Calculated properties

a single W adatom on Ta(110) under 3% of biaxial compression was studied in r2SCAN+rVV10, where its d_TS(ad–Ta), shortest, lowest-barrier hop equals 2.44 Å, its z_TS − z_top(clean) for the lowest-barrier hop equals 1.81 Å, its net Bader charge at the saddle point of the lowest-energy hopping path equals -0.54 e and its absolute value of the Hirshfeld-projected spin moment on the adatom, easiest-hop TS equals 0.00 μB.